Calculated properties

crystal	system	theory	remark	activation barrier from the adsorbed reactant [eV]
loss of one H atom from adsorbed CH3CH2CHC to the Ir(100) surface, leaving CH3CHCHC* and H*	-	optB88-vdW//rev-vdW-DF2	the same calculation in rev-vdW-DF2 missed its lab check	0.60
reaction Ru(CH3)Cp(CO)2* → Ru(CH3)(CO)2* + (Cp)* on Ru(0001) precovered with 7.5 CO per nm²	in-plane cell area 1.59 nm²	RPBE//rev-vdW-DF2	the barrier may be too high, as the path starts above the reactants' lowest state; the path may rise further; only an estimate, as no saddle converged; the reactant is unbound in this method, so this means little	1.86
CCO* dissociation to C2* + O* on O/Mo(321) with an initial coverage of 18.9 O atoms/nm²	in-plane cell area 1.11 nm²	r2SCAN+rVV10//rev-vdW-DF2	the same calculation in rev-vdW-DF2 missed its lab check on clean surfaces' barriers; the surface itself rearranges; the layer rearranges into a lower form than its reference; an adsorbed state may be short-lived; the layer has a lower arrangement that the search missed; the barrier may be too high, as the path starts above the reactants' lowest state; counts from the reactant's rearranged layer; the top may be too high, as its layer is in a higher form than the reactant's; may include a further rebuilding of the surface	3.39
loss of one H atom from adsorbed CHCHO to the Rh(100) surface, leaving CHCO* and H*	-	rev-vdW-DF2	this method missed its lab check	0.63